optB86b-vdW run on Cr2WPt [Ama2] (remark: doubtful: it includes the strain energy of another functional's geometry) finished: energy of mixing from Cr3Pt and W3Pt in the Pm-3n structure = 11.16 meV/atom
HSE06 run on CrW5Pt2 [P-4m2] (remark: doubtful: it includes the strain energy of another functional's geometry) finished: energy of mixing from Cr3Pt and W3Pt in the Pm-3n structure = -113.6 meV/atom